Computed values

Crystal & Symmetry & Case & Theory & Hole transport effective mass m*_σ from HSE06 bands [m0] \\
\hline
half-Heusler ZrIrSb & - & carriers: holes & a thermal average over PBEsol's bands (fitted to HSE06's, with spin-orbit coupling) & 0.579 \\
CuPN2 & I-42d & carriers: holes & a thermal average over PBEsol's bands (fitted to HSE06's, with spin-orbit coupling) & 2.740 \\
SnSi & F-43m & carriers: holes & a thermal average over PBEsol's bands (fitted to HSE06's, with spin-orbit coupling) & 0.298 \\
TmAgTe2 & P3m1 & carriers: holes & a thermal average over PBEsol's bands (fitted to HSE06's) & 0.458 \\